Computed values

Formula	System	Method	Harmonic mode frequency ω (64-site supercell, Brillouin zone sampled at one point) [cm-1]
c-Si	carbon interstitial, charge -1, Cs symmetry, local vibrational mode: the 2nd highest of 2	RPBE at r2SCAN's lattice	816